First-principles data

bare monoclinic HfO2(001), surface O atom (bonded to 2 Hf, and to C of the adsorbate; level with the adsorbate-free surface's top heavy atom) beside intact adsorbed HCOOH, coverage 0.95 per nm² by r2SCAN+rVV10 (remark: the surface is metastable, as it has a lower form; at best metastable, as a reacted form is lower; a bond of the surface opens) → length of the shortest oxygen–hafnium bond 2.12 Å, maximum O–Hf bond length 2.22 Å, distance from surface O to the bonded C atom of the adsorbate 1.40 Å
ordered Hf₀.₅Zr₀.₅O₂ [#7], carbon dopant on an oxygen site (C_O), on the O site with 2 Hf + 2 Zr neighbours at a mean 2.19 Å, net spin 0 μB at charge +2 and 1 μB at charge +1, in a metastable form at charge +2 by DD-r2SCAN (remark: one charge is never the lowest (negative U); the host also self-traps holes; such values missed their lab check) → emission linewidth at 0 K for hole capture by the +1 charge state 0.55 eV
germanium (Ge), substitutional tungsten atom (W_Ge), at the measured lattice, charge 0, spin 1, about Td symmetry, nucleus: Ge with 4 Ge at 2.45 Å, 4.03 Å from the atom with the most spin, mean of 12 alike by PBEsol on HSE06 geometries (remark: the isotropic part lacks core polarization) → isotropic ⁷³Ge hyperfine constant -8.75 MHz, ⁷³Ge dipolar hyperfine constant T (A∥ = a_iso + 2T) -0.46 MHz
gallium nitride (GaN), iridium dopant on a gallium site (Ir_Ga), charge -1, spin 3/2, about C3v symmetry, nucleus: Ga with 4 N at 1.93 to 1.95 Å, 6.38 Å from the atom with the most spin, mean of 6 alike by PBEsol on HSE06 geometries → local spin population from Voronoi analysis 0.002 electrons
reaction Ir(acac)(CO)2* → Ir(CO)2* + acac* on Ir(211) precovered with 1.6 acac per nm², 1.82 nm² cell, acac: acetylacetonate by optB88-vdW//rev-vdW-DF2 (remark: the same calculation in rev-vdW-DF2 missed its lab check on clean surfaces' barriers; the layer has a lower arrangement that the search missed; the barrier may be too high, as the path starts above the reactants' lowest state; the layer rearranges into a higher form than its reference, and a lower one may exist; the search may have missed a lower arrangement of the layer) → apparent activation barrier, referenced to the gas-phase reactant -3.07 eV, ΔΔE_TS (covered − clean, each vs. gas phase) 1.14 eV
α-quartz silica [#154], tin–sodium defect pair (Sn_Si–Naᵢ), charge 0, spin 1/2, about C1 symmetry, nucleus: Sn with 4 O at 1.99 to 2.05 Å, part of the defect and with the most spin by HSE06 hybrid DFT (remark: the isotropic part lacks core polarization) → isotropic ¹¹⁹Sn hyperfine coupling constant A_iso -14343 MHz, anisotropic ¹¹⁹Sn hyperfine coupling constant b (A∥ = a + 2b) -229 MHz
amorphous indium gallium oxide with an atomic In:Ga ratio of 2:1, O atom (bonded to 3 In and 1 Ga; 3.09 Å from the defect) at an O vacancy (charge +2; the missing O was bonded to 2 In and 1 Ga; nearest metals Ga at 2.6 Å, In at 2.6 Å, In at 2.8 Å, In at 3.2 Å and In at 3.4 Å) by HSE06 on r2SCAN geometries (remark: such values missed their lab check; a learned potential made the glass; includes a lasting rearrangement of the glass) → C_Q(¹⁷O) 3.02 MHz
Si(100)-(2×1) with one NH₂ and one H coadsorbed on each dimer in a non-alternating arrangement along the row, reacted RuO4 (split into ORu (on Si) and 3 × O (on Si)), coverage 0.85 per nm² by r2SCAN on r2SCAN+rVV10 geometries (remark: other products may be lower) → adsorbate-induced vacuum level shift relative to the adsorbate-free surface 0.03 eV
amorphous In-Ga-Zn oxide (In:Ga:Zn = 2:1:1), O atom (neighbours Zn at 1.93 Å (which has 4 O), In at 2.09 Å (6 O), In at 2.13 Å (5 O); 2.51 Å from the defect) at an O vacancy with one H 2.6 Å away (charge -1; as H on metal; the missing O was bonded to 2 In and 2 Zn; the metals nearest to the vacant site are Zn at 1.6 Å, In at 1.9 Å, In at 2.1 Å, Zn at 2.5 Å and Zn at 3.5 Å) by r2SCAN ΔSCF (remark: not checked against measurements; a learned potential made the glass; metals trap two of the electrons, and in HSE06 such forms are almost never as stable as charge +1; without the cell's charged background, about 0.2 eV higher per unit of positive charge) → O 1s core-level shift (CLS) from the mean O binding energy in the pristine film -0.64 eV
fluorinated rutile SnO2(110), with 9.3 F per nm², reaction Sn(HCOO)3* + F* → Sn vacancy + SnF(HCOO)3(g) at a top Sn atom (originally bonded to 5 O and 1 F), 1.29 nm² cell by ωB97M-V//r2SCAN+rVV10 (remark: not checked against measurements; a state may be metastable; sensitive to the slab's thickness) → desorption energy of the etching product 4.42 eV
elementary step HI_ad → H_ad + I_ad on the Rh(111) surface in the presence of 9.9 coadsorbed CO per nm², 1.01 nm² cell by optB88-vdW//rev-vdW-DF2 (remark: not checked against measurements; the layer rearranges into a higher form than its reference, and a lower one may exist) → reaction energy at infinite separation of the adsorbed species -1.14 eV
(0001) face of beta-Si₃N₄ bearing 6.0 chlorine atoms and 6.0 NH groups per square nanometer, etch step (*N)2(*NH)SiCl + HF(g) + HF(g) → (*N)(*NH)SiClF + *NH + HF(g) (HF breaking the Si-N back bond (to *N), with a second HF as the proton's relay), 1.50 nm² cell by HSE06-D3(BJ)//r2SCAN+rVV10 (remark: one edge is a state of the slab's back; the saddle covers only a later part of the step) → computed thin-slab band gap including surface states at the transition state 4.86 eV
WO3 [P21/c], interstitial Ru by DD-RSH-CAM (remark: a lower state may be missing; a less sure level; this method missed its lab check on levels) → PL band width W(300 K) for electron capture by the +5 state 0.61 eV
ordered In₀.₂₅Al₀.₇₅As [#215], tellurium dopant on an arsenic site (Te_As), an ordered alloy by HSE06 + a hydrogenic model with r2SCAN's band mass (remark: this method missed its lab check) → transition level ε(+1/0) measured from the VBM 2.10 eV, transition level ε(+1/0) measured down from the CBM 0.06 eV
theta-alumina, platinum interstitial migration, path: the lowest for long-range travel along one line, charge +2 by r2SCAN meta-GGA (remark: a rival form or path lies close; it may have changed its form; not checked against measurements) → activation energy for migration under -2% biaxial strain in the (001) plane 0.818 eV
baddeleyite (zirconia), nitrogen dopant on an oxygen site (N_O), on the O site with 3 Zr neighbours at a mean 2.09 Å, net spin 1 μB at charge 0 and 0 μB at charge -1, in a metastable form at charge -1 by r2SCAN + one-dimensional multiphonon theory with HSE06 coupling (remark: one charge is never the lowest (negative U); other routes probably dominate; such values missed their lab check badly, and real capture can be far faster) → σ_n (direct multiphonon, 300 K, q = 0) 3.2e-23 cm²
amorphous indium gallium oxide with an atomic In:Ga ratio of 1:1, O atom (neighbours Ga at 1.90 Å (which has 4 O), Ga at 1.93 Å (4 O), Ga at 1.98 Å (5 O); 2.38 Å from the defect) at an O vacancy (charge 0; the missing O was bonded to 3 Ga; nearest metals Ga at 1.5 Å, Ga at 1.6 Å, Ga at 2.4 Å, In at 3.4 Å and Ga at 3.4 Å), 1 eV broadening, energy scale calibrated to ZnO's measured peak by r2SCAN with half a core hole (remark: not checked against measurements; a learned potential made the glass) → O K-edge peak absorption cross section (single peak) 1.32 Mb
(2×1)-reconstructed Si₀.₅Ge₀.₅(100) surface with each dimer atom terminated by one fluorine atom, etch step (*GeF)(*Si)2SiF + HF(g) → (*Si)2SiF2 + *GeHF (HF breaking the Si-Ge dimer bond), at the Si that starts bonded to F at 1.60, Si at 2.35, Si at 2.36 and Ge at 2.47 Å, whose 2.47 Å bond breaks, 1.22 nm² cell by transition-state theory on rev-vdW-DF2//r2SCAN+rVV10 (remark: r2SCAN+rVV10 missed its lab check on barriers; one random arrangement of the alloy) → log10 k (k in s⁻¹, reaction from the adsorbed state, 25 °C) -8.1, log10 k (k in s⁻¹, reaction from the adsorbed state, 250 °C) 0.8, log10 k (k in s⁻¹, reaction from the adsorbed state, 600 °C) 5.6
clean Mo(110) surface, band of the antisymmetric Mo-O stretch of O bonded to C and three Mo (one mode per cell) at the reacting site before the step OMe* → H2C=O* + H* (earlier: OMe is adsorbed alone), 1.1 nm² cell by r2SCAN+rVV10 (remark: such values missed their lab check in r2SCAN+rVV10) → harmonic frequency ω 327 cm^-1, harmonic band position after H → D exchange 316 cm^-1
the reaction CN* → C* + N* on Al-terminated Ni2Al3(10-11) by harmonic transition-state theory on r2SCAN+rVV10//rev-vdW-DF2 (remark: the same calculation in rev-vdW-DF2 missed its lab check on barriers) → log10 of the forward rate constant in s⁻¹ at 200 °C -5.2, log10 of the forward rate constant in s⁻¹ at 300 °C -2.0, log10 of the forward rate constant in s⁻¹ at 400 °C 0.2, log10 of the reverse reaction rate per site in s⁻¹ at unit coverages and 300 °C -22.0
3C-SiC [F-43m], Be on Si's site, 3C polytype, charge 0, spin 1, about C2v symmetry, nucleus: Si with 4 C at 1.86 to 1.89 Å, 3.66 Å from the atom with the most spin, mean of 2 alike by r2SCAN on HSE06 geometries (remark: the isotropic part lacks core polarization) → isotropic part of the ²⁹Si hyperfine tensor 3.88 MHz, silicon-29 dipolar hyperfine coupling constant (A∥ − A_iso)/2 -0.21 MHz
amorphous indium gallium zinc oxide with an atomic ratio of In:Ga:Zn = 2:1:3, In atom (bonded to 5 O; 3.55 Å from the defect) at interstitial H (charge -1; as H on metal; nearest metals In at 1.9 Å, In at 2.5 Å, In at 2.5 Å, Zn at 2.5 Å and Ga at 2.7 Å) by HSE06 on r2SCAN geometries (remark: such values missed their lab check, which had only other elements; a learned potential made the glass; usually not the lowest form at this charge) → C_Q (e²qQ/h) of ¹¹⁵In 293 MHz
cleavage of the Ti–O bond by aqueous HF₂⁻ in the TiF₃-OTi(OH)₃ cluster model of TiO₂, 3 further explicit waters, etchant at 1 mol/L, a second alternative to the lowest path found, a path on which the metal first binds the new group by r2SCAN-D4/SMD//B3LYP-D4 (remark: this method missed its lab check; the metal has fewer neighbors than in many solids, so may react far more easily than its film; the metal may hold too few waters; ωB97M-V's barriers on metals are below measured ones; forms with a further bridge, which can be much lower, were left out) → Gibbs free energy barrier at 25 °C (largest rise from the reactants or any preceding minimum) 77.1 kJ/mol
gaseous TaEtCl4, name: tetrachloro(ethyl)tantalum by CCSD(T)//ωB97X-D3(BJ) (remark: not checked against measurements) → vertical IP 10.29 eV, adiabatic ionization energy 8.75 eV, vertical EA 1.86 eV, adiabatic EA 2.16 eV, VDE (anion) 2.40 eV